Compound & Symmetry & Functional & Magnon bandwidth by linear response [meV] & Curie-Weiss temperature by linear response [K] & Magnon speed by linear response [km/s] \\
\hline
tetragonal Fe$_2$SrSe$_4$ & I4/m & r2SCAN linear response & 212 & -1900 & 99.9 \\